With DFT-PBEsol, we obtain for BaSrRuO4 [I4mm] (-1.5% biaxial strain in the (001) plane) a mean atomic volume of 13.8 A^3/atom.